With MS-PBEl, we obtain for TaPdCuIn (F-43m) a density of electronic states g(E) within roughly 0.2 eV on either side of the Fermi level of 0.451 states/eV per atom and a mean carrier speed at the Fermi energy of 4.685 10⁵ m/s.